First-principles data

Compound & Symmetry & System & Theory & Maximum distance from Ga to its first-shell neighbors [Å] & Average transverse strain [%] \\
\hline
Ga2Al2P3As & Cm & +1% uniaxial strain along [001] & DFT (PBE) & 2.469 & -0.220 \\